First-principles data

Q: What does r2SCAN+rVV10 on rev-vdW-DF2 geometries give for an ordered monolayer of the thiol C11H22S (R-SH → RS* + ½ H2, R = undec-10-enyl) on Cu(111) (clean surface) (5.21 molecules per nm², 2 per cell) (remark: this kind of calculation missed its lab check; without the metal adatoms that real thiolates bind; such changes were mostly too negative)?
A: The change in work function on coating is -1.15 eV.

Task: estimate the BEEF-vdW on rev-vdW-DF2 geometries result for an ordered monolayer of the carboxylic acid C5H10O2 (R-COOH → RCOO* + H*, R = butyl, H* on a surface anion) on pristine α-Al<sub>2</sub>O<sub>3</sub>(0001) (2.56 molecules per nm², 1 per cell) (remark: this kind of calculation missed its lab check; such changes were mostly too negative).
Answer: change in work function on coating (the step in the vacuum level, with no band bending) -0.91 eV